Task: estimate the PET-MAD-S 1.6 (machine-learned potential) result for trigonal HgZnS$_{2}$(11$\bar{2}$0) [P3m1] (thickness t = 3.9 Å).
Answer: surface energy σ 0.25 J/m^2